crystal & symmetry & case & theory & remark & result \\
\hline
an interstitial N2 molecule in amorphous In-Ga-Zn oxide (In:Ga:Zn = 2:3:1) & - & at a site beside a void where it rests at charge 0 as an N2 molecule, with N bonded to Zn at 2.23 Å, and N bonded to no metal, Fermi level at the conduction band minimum, against N2 gas & HSE & a learned potential made the glass; not checked against measurements; without dispersion; one site in one model & formation energy (charge 0) 2.31 eV \\
amorphous TiO₂ surface bearing 4.1 OH groups per nm² & - & TiCl4 adsorbed on a full inhibitor layer of bis(dimethylamino)dimethylsilane (bound by SiMe2(NMe2)2 + H* → SiC4H12N* + C2H7N; 2.0 per nm²), less one molecule per cell,, surface cell area 1.46 nm² & transition-state theory on HSE06-D3(BJ)//r2SCAN+rVV10 & not checked against measurements; one patch of a glass that a learned potential made; with estimated vibrations & Arrhenius activation energy of molecular desorption (250 °C) 1.23 eV; log10 of the rate constant of molecular desorption in s⁻¹ (150 °C) 2.3; log10 of the rate constant of molecular desorption in s⁻¹ (250 °C) 5.2; log10 of the rate constant of molecular desorption in s⁻¹ (350 °C) 7.1 \\
SiH₂Cl adsorbed on the Rh (111) facet & - & - & rev-vdW-DF2 & some starts fell apart, so it may be short-lived & net Bader charge on the adsorbate 0.31 e; work function change on adsorption (one adsorbate per 1.01 nm²) -0.16 eV; highest harmonic wavenumber of the adsorbate 2122 cm-1 \\
a-In–Ga–Zn–O with cation ratio In:Ga:Zn = 1:3:6 & - & metal with a share of the trapped electrons at an O vacancy holding one H (charge -1; with two electrons trapped on metals) & HSE06 on r2SCAN geometries & such values missed their lab check; a learned potential made the glass; most sites may ionize in a larger cell; some sites include a lasting rearrangement of the glass; most sites are probably less stable than at charge +1 & size of the quadrupole coupling C_Q of ⁶⁷Zn (mean over 9 sites where that is Zn) 29.7 MHz; size of the quadrupole coupling C_Q of ⁶⁷Zn (lowest of 9 sites where that is Zn) 9.5 MHz; size of the quadrupole coupling C_Q of ⁶⁷Zn (highest of 9 sites where that is Zn) 50.9 MHz; scatter (1σ) of the size of the quadrupole coupling C_Q of ⁶⁷Zn (over 9 sites where that is Zn) 14.7 MHz \\
α-cristobalite SiO₂(101) surface with 4.9 single silanol groups per nm² & - & C atom (in C8H21HfN2O; bonded to 3 H and C; one of 4 alike) of the adsorbed product of the step O-Hf(NEt2)3* + H2O → O-Hf(NEt2)2(OH)* + HNEt2 (earlier: Hf(NEt2)4 binds at O-H and loses NEt2 as HNEt2), adsorbate coverage of 0.61 per nm² & PBEsol ΔSCF on r2SCAN+rVV10 geometries & its lab check passed, but had no case like this; the product may have lower forms & core-level C 1s binding energy (from the vacuum level of the adsorbate-free surface, calibrated to one measured line) 289.96 eV \\
zinc-blende InP & F-43m & interstitial Al, charge +3 & HSE & - & distance from Al to P (the 4 nearest P) 2.43 Å; stretching force constant between Al and P (the 4 nearest P) 3.4 eV/Å²; distance from Al to In (the 6 nearest In) 3.14 Å; stretching force constant between Al and In (the 6 nearest In) 2.0 eV/Å² \\
monoclinic HfO₂ & - & point defect P_O, O site with 3 Hf ligands, mean bond length 2.08 Å, net spin moment 1 μB when the charge is 0 and 0 μB when it is -1 & r2SCAN + one-dimensional multiphonon theory with HSE06 coupling & one charge is never the lowest (negative U); the host also self-traps holes; other routes probably dominate; such values missed their lab check badly, and real capture can be far faster & direct multiphonon capture cross-section at 300 K (hole capture at charge -1) 1.5e-22 cm² \\
amorphous Si3N4 with 4.3 F and 4.3 NH per nm² & - & surface N atom (bonded to 3 Si; 3.1 Å below the surface's top heavy atom) & HSE06 ΔSCF on r2SCAN+rVV10 geometries & its lab check passed, but had no case like this; one small patch, and a learned potential made the glass; the surface is metastable, as it has a lower form & core-level N 1s binding energy (from the vacuum level, calibrated to one measured line) 402.22 eV \\
the reaction Ti(C2H4)I3* → TiI3* + C2H4* on Al-terminated Al3Ti(110) & - & - & harmonic transition-state theory on r2SCAN+rVV10//rev-vdW-DF2 & the same calculation in rev-vdW-DF2 missed its lab check on barriers; may include the slab's own magnetism; the program warned about an electronic state & log10 of the forward rate constant in s⁻¹ (200 °C) 8.9; log10 of the forward rate constant in s⁻¹ (300 °C) 9.7; log10 of the forward rate constant in s⁻¹ (400 °C) 10.2; log10 of the backward rate constant in s⁻¹ (300 °C, per site at unit coverages) 11.4 \\
gas-phase ion-pair formation e⁻ + BCl2(dmae) → BCl2⁻ + dmae⁺ (rearranged) + e⁻ & - & dmae: 2-dimethylaminoethoxo & PBE0-D3(BJ)//ωB97X-D3(BJ) & not checked against measurements & thermochemical threshold energy at 0 K 9.94 eV \\
OsY₃ & Pnma, #62 & crystal structure from r2SCAN, cell edges c, a, b in order of increasing length & r2SCAN + Boltzmann transport with a constant mean free path & this method missed its lab check; the bands' parts of the mean Hall coefficient nearly cancel, so unequal scattering could change even its sign & apparent carrier density from the size of the mean Hall coefficient at 295 K 1.19 ×10²² cm⁻³; Hall mobility at 295 K per nm of mean free path 1.61 cm²/(V s) \\
non-crystalline In-Ga oxide of metal composition In:Ga = 2:1 & - & O atom (bonded to 2 In and 1 Ga at 1.83 to 2.22 Å), undefected host, quenched structure no. 1 & r²SCAN & such values missed their lab check; a learned potential made the glass & quadrupole coupling C_Q of ¹⁷O 4.70 MHz; field-gradient asymmetry η 0.67 \\
(100)-oriented Si₀.₅Ge₀.₅ with a 2×1 surface whose dimer atoms each carry one H & - & etch step (*Si)Si(OH)3 + H2O(g) + H2O(g) → *SiH + H2O(g) + Si(OH)4(g) (H2O breaking the last Si-Si back bond, with a second H2O as the proton's relay; once the site has reacted with 2 H2O), Si center with initial d(Si–O) = 1.63, 1.64, 1.65 Å and d(Si–Si) = 2.36 Å, breaking the 2.36 Å bond, cell area 1.22 nm² & transition-state theory on rev-vdW-DF2//r2SCAN+rVV10 & r2SCAN+rVV10 missed its lab check on barriers; one random arrangement of the alloy & log10 of the rate constant of crossing the barrier in s⁻¹ (from the adsorbed state, 25 °C) -4.0; log10 of the rate constant of crossing the barrier in s⁻¹ (from the adsorbed state, 250 °C) 3.0; log10 of the rate constant of crossing the barrier in s⁻¹ (from the adsorbed state, 600 °C) 6.7 \\
Al(CH₃CH(CH₂)CH₃)2* + RhCl(PF₃)₂* → Al(CH₃CH(CH₂)CH₃)2Cl* + Rh(PF₃)₂* on the Al/Rh-terminated RhAl(110) surface & - & - & harmonic transition-state theory on r2SCAN+rVV10//rev-vdW-DF2 & the same calculation in rev-vdW-DF2 missed its lab check on barriers; no saddle, as the path falls straight to the products & log10 of the forward rate constant in s⁻¹ (200 °C, per site at unit coverages) 10.5; log10 of the forward rate constant in s⁻¹ (300 °C, per site at unit coverages) 11.0; log10 of the forward rate constant in s⁻¹ (400 °C, per site at unit coverages) 11.3 \\
HCHO adsorbed on Si-terminated NiSi2(111) & - & - & detailed balance with unit sticking on rev-vdW-DF2 & this method missed its lab check on binding energies & log10 of the desorption rate constant in s⁻¹ (200 °C) 2.5; log10 of the desorption rate constant in s⁻¹ (300 °C) 5.0; log10 of the desorption rate constant in s⁻¹ (400 °C) 6.7 \\
Al & Fm-3m, #225 & vacancy-mediated jump of one Ir solute atom into an adjacent vacant Al site, jump distance 2.83 Å, fractional displacement (0, 0.5, 0.5) & r2SCAN + a wind-force scattering model & this method missed its lab check & electron-wind coefficient K, the wind's effective charge times the resistivity (negative if pushed along the electron flow) (current along the jump) -650 μΩ cm \\
cyclic adsorbate cyclo[C(CH₂CH)CH(O)CHCHCHCH] on a Ru(10-11) slab & - & - & rev-vdW-DF2 & - & net Bader charge on the adsorbate -1.24 e; work function change on adsorption (one adsorbate per 0.93 nm²) -1.01 eV; highest harmonic wavenumber of the adsorbate 3078 cm-1 \\
LuSi & Cmcm, #63 & vacancy-mediated Si self-diffusion jump, jump distance 4.13 Å, fractional displacement (-1, 0, 0) & GGA-PBEsol & not checked against measurements & energy barrier 4.29 eV \\
CO on mono-H-terminated Si(100)-(2×1), both dimer atoms carrying one H each & - & molecular adsorbate, areal density 0.85 nm⁻² & RPA@PBEsol//r2SCAN+rVV10 & not checked against measurements; at best metastable, as a reacted form is lower in r2SCAN+rVV10 & adsorption energy (negative if bound) -0.05 eV \\
gaseous PhCHO & - & name: benzaldehyde & ωB97X-D3(BJ) & - & zero-point energy 3.026 eV \\
CH₃-precovered (6.8 nm⁻²), Al-terminated θ-CuAl₂(001) with adsorbed Al(CH₃)₂ & - & supercell area of 1.46 nm² & RPBE//rev-vdW-DF2 & the same calculation in rev-vdW-DF2 missed its lab check on clean surfaces; the surface itself rearranges; the layer rearranges into a higher form than its reference, and a lower one may exist & formation energy (against Al(s), CH4(g) and H2(g)) 2.58 eV; change in adsorption energy from the clean surface (positive if weaker) 1.19 eV \\
dissociative electron attachment to gas-phase YS yielding S⁻ and Y & - & - & r2SCAN-D4//ωB97X-D3(BJ) & not checked against measurements; an atom's spin-orbit lowering may be too small & thermochemical threshold energy at 0 K 3.44 eV \\
a-In–Ga–Zn–O with cation ratio In:Ga:Zn = 2:1:1 & - & O atom (bonded to 3 In; 3.80 Å from the defect) at an O vacancy (charge +2; the missing O was bonded to 3 In and 1 Zn; nearest metals In at 2.2 Å, In at 2.2 Å, In at 2.4 Å, Zn at 2.9 Å and In at 3.6 Å) & LAK on r2SCAN geometries & such values missed their lab check; a learned potential made the glass; includes a lasting rearrangement of the glass & quadrupole coupling C_Q of ¹⁷O 2.68 MHz \\
a-In–Ga–Zn–O with cation ratio In:Ga:Zn = 4:1:1 & - & O atom (of a hydroxyl; neighbours In at 2.11 Å (which has 5 O), In at 2.15 Å (5 O); H at 0.990 Å; 0.99 Å from the defect) at interstitial H (charge +1; as a hydroxyl; nearest metals In at 2.6 Å, In at 2.6 Å, In at 2.7 Å, In at 3.2 Å and In at 3.5 Å) & LAK on r2SCAN geometries & such values missed their lab check; a learned potential made the glass; the structure isn't a minimum in HSE06 & quadrupole coupling C_Q of ¹⁷O -5.22 MHz; field-gradient asymmetry η 0.64 \\